{"formula": "TaNbO5", "sg": "Pm", "case": "Ru_Ta center, under +2.4% of biaxial strain in the (001) plane (on the ordered crystal's own axes), 1 in 4", "xc": "DFT (PBE)", "remark": "doubtful", "net spin moment of the cell [μB]": 0.111, "largest spin moment on one atom [μB]": 0.061}